r2SCAN+rVV10 predicts that Y-doped zinc-blende Ga0.75Sc0.25N (8.33% of cations replaced) (stress-free, one quasi-random Ga32Sc12Y4N48 cell) has an effective coordination number of N of 3.8 and a mean bond length of N of 2.000 Å.